According to r²SCAN, As$_{4}$Ir$_{3}$PtSr$_{2}$ in P-4m2, tetragonal has an electrons per atom (filled shells, Ir 5d) of 8.1, a band centre from the Fermi level (filled shells, Ir 5d) of -3.00 eV, an electrons per atom (filled shells, Pt 5d) of 8.9, a band centre from the Fermi level (filled shells, Pt 5d) of -3.70 eV, an electrons per atom (filled shells, As 4s) of 1.7 and a band centre from the Fermi level (filled shells, As 4s) of -12.08 eV.
According to r²SCAN, AsLa$_{5}$Si$_{2}$ in I4/mcm, tetragonal has an electrons per atom (filled shells, La 5d) of 2.2, a band centre from the Fermi level (filled shells, La 5d) of -1.65 eV, an electrons per atom (filled shells, La 4f) of 0.1, a band centre from the Fermi level (filled shells, La 4f) of -1.41 eV, an electrons per atom (filled shells, Si 3p) of 2.8 and a band centre from the Fermi level (filled shells, Si 3p) of -2.15 eV.